formula & case & theory & remark & result \\
\hline
regular Si-Si bond near the interface of SiO2 on relaxed Si0.75Ge0.25(001) & 0.7 Å into the Si0.75Ge0.25 from interface 2, at a site bonded to 1 O + 3 Si, Fermi level at the VBM of Si0.75Ge0.25 & r2SCAN meta-GGA & one site in one model; not checked against measurements & formation energy from the neutral site as built (charge 0) 0.00 eV \\
regular Si atom (as a self-trapping site) near the interface of amorphous HfO2 on amorphous SiO2 & 2.2 Å into the amorphous SiO2 from interface 1, at a site bonded to 4 O, Fermi level at the VBM of amorphous HfO2 & HISS & one site in one model; not checked against measurements & formation energy from the neutral site as built (charge 0) 0.00 eV; formation energy from the neutral site as built (charge -1) 6.53 eV; formation energy from the neutral site as built (charge -2) 12.67 eV \\